First-principles data

Task: estimate the PET-OMat-S+D3(BJ) (machine-learned potential) result for a neutral tellurium vacancy (site 4 of 4) in a sheet of ordered Sn$_{0.5}$Ge$_{0.5}$Bi$_2$Se$_2$Te$_2$ (28-atom supercell, elemental reference states).
Answer: formation enthalpy 1.9 eV